Calculated properties

CoPTe (100) surface [Pca21], 5.8 Å slab / PBEsol / ionization energy: 4.57 eV
Zr3W3Al2C4 [P3m1], Nb substituting for Zr (site 2 of 3), 1 in 12 / PBEsol / density of states within about 0.4 eV of the Fermi level: 0.412 states/eV per atom
BaZrF6 (110) surface [Cmme], 15.8 Å slab / PBEsol / electron affinity: 2.10 eV
NbWSe2Te2 [P3m1], vanadium at the niobium position (next to 3 Se and 3 Te), doped with 16.7% vanadium / rev-vdW-DF2 (remark: doubtful) / net spin moment of the cell: 2.364 μB